Simulation summary

HISS predicts that a P vacancy near the HfO2/In-terminated InP(001) interface (2.0 Å into the InP from interface 2, the lower cation-terminated (001) face of InP against HfO2, at a site bonded to 4 In) (remark: one site in one model; one charge is only metastable; includes a wider rearrangement of the stack; the same calculation in HSE06 missed its lab check) has a -1/-2 trap level above the InP valence band edge of 2.18 eV.
r²SCAN predicts that an O monovacancy near the interface of Al2O3-capped, In-terminated InP(001) (3.5 Å into the amorphous Al2O3 from interface 1, the upper cation-terminated (001) face of InP against Al2O3, at a site bonded to 3 Al) (remark: one site in one model; one charge is only metastable; includes a wider rearrangement of the stack; a lower structure may be missing; the same calculation in HSE06 missed its lab check) has a +2/+1 trap level above the InP valence band edge of 2.15 eV and a +2/0 trap level above the InP valence band edge of 1.37 eV.